1. orthorhombic NaTi₄Co₃O₁₂ [Immm, #71]: PBE+U volume per atom 10.4 Å³ per atom